compound & space group & case & functional & remark & result \\
\hline
HfSnSSe₃ & - & neutral sulfur antisite on the tin site in a sheet, 24-atom cell & HISS & doubtful & EA 5.1 eV \\
ordered ScAs₀.₅Sb₀.₅ & P4/mmm, no. 123 & - & PET-OMat-S (machine-learned potential) & - & bulk modulus B_0 72 GPa \\
NiCu₇ & P2/m, no. 10 & neutral missing copper atom (site 2 of 5), 32-atom cell, Ni-rich & N12 & doubtful: it includes the strain energy of another functional's geometry & defect formation enthalpy ΔH_f 1.3 eV \\
Te₄BiAs₃Cl₄ & Cm, no. 8 & - & HSE06+D3 & - & calculated energy gap 1.6 eV \\
Y4PdNi & C2/c & (001) surface, 7.7 Å film & r2SCAN+rVV10 & - & average DOS within approximately ±0.2 eV of the Fermi level 1.137 states/eV per atom \\
FeCo₅ & P6̄2m, no. 189 & copper-on-iron substitution, 1 in 6 & DFT-PBEsol & - & average DOS within approximately ±0.4 eV of the Fermi level 1.147 states/eV per atom; spin polarization near the Fermi level -37.93 %; net magnetic moment of the simulation cell (spin only) 59.6 Bohr magnetons; maximum local spin moment 2.471 Bohr magnetons \\
AgZn₂AlO₄ & I4̄2m, no. 121 & germanium-on-aluminum substitution, 1 in 4 & SevenNet-0 (machine-learned potential) & - & substitutional energy 3.4 eV \\
Zr₂NiAsP(112̄0) slab & P6₃/mmc, no. 194 & 3.8 Å film & DFT-PBEsol & - & average DOS within approximately ±0.2 eV of the Fermi level 0.923 states/eV per atom \\
GaAlS3 & Pnma & - & rev-vdW-DF2 & - & CBM effective mass 0.56 m_e \\
Sr₂AuN(010) slab & P2₁/m, no. 11 & 7.8 Å film & HISS & doubtful: the gap is so narrow that the bands may be crossed or inverted & calculated energy gap 0.1 eV \\
Mg2AuZn3 & R-3m & Cu substituting for Mg, 1 in 8 & DFT (LDA) & doubtful: it includes the strain energy of another functional's geometry & substitutional energy 0.9 eV \\
Ba₄SrIn₆ & P6̄m2, no. 187 & aluminum-on-indium substitution (10-fold site), 1 in 18 & DFT-r2SCAN & - & a 6.331 Å; unit-cell edge length c 11.37 Å; mean dopant–neighbour distance over the 10 closest atoms 3.449 Å; ΔV_atom/V_atom -0.613 % \\
RbSbS₂ & P1̄, no. 2 & - & DFT-r2SCAN & - & ΔH_f -0.9 eV atom⁻¹ \\
TaNiGe(001) slab & Pnma, no. 62 & 14.2 Å film & optB86b-vdW & - & work function 4.4 eV \\
TaCoAl₂ & P4/mmm, no. 123 & - & PET-OMat-S (machine-learned potential) & - & lowest Γ-point phonon frequency excluding acoustic modes (imaginary reported as negative) 136.5 1/cm \\
USOCl₂ & R3m, no. 160 & - & r2SCAN+D3(BJ) & doubtful: the cell and its end members may not have kept one structure & formation energy referenced to the R3̄m phases of UO₂Cl₂ and US₂Cl₂ 17.38 meV per atom \\
NbPd₂ & - & (110) slab, about 9 Å thick & vdW-DF3-opt1 & - & average DOS within approximately ±0.2 eV of the Fermi level 0.809 states/eV per atom \\
Ru₂Co₃Ni₅Ag₆ & P1, no. 1 & - & PET-OMat-S (machine-learned potential) & - & ΔH_f 0.3 eV atom⁻¹ \\
Rh₂InSn & I4/mmm, no. 139 & - & DFT-PBEsol & - & average DOS within approximately ±0.2 eV of the Fermi level 0.507 states/eV per atom; average band velocity magnitude at E_F 4.917 10⁵ m/s \\
Y₃CuSiS₇ & P6₃, no. 173 & selenium-on-sulfur substitution (site 1 of 3), 1 in 28 & DFT-r2SCAN & - & substitutional energy 0.5 eV \\
Sn6SiO8 & I-4m2 & - & DD-r2SCANH & - & calculated largest gap near E_F 2.805 eV; calculated energy separation between the highest filled and lowest empty states 2.805 eV \\
BaIrSnGe & P4/nmm, no. 129 & - & r2SCAN+D3(BJ) & - & average DOS within approximately ±0.2 eV of the Fermi level 0.364 states/eV per atom \\
Hg₂ZnTe₃(100) slab & I4̄m2, no. 119 & 4.5 Å film & DFT-HSE06 & - & VBM depth below vacuum 5.5 eV \\
Ni2AuZn & Pmmn & - & DFT (LDA) & - & average DOS within approximately ±0.2 eV of the Fermi level 0.866 states/eV per atom \\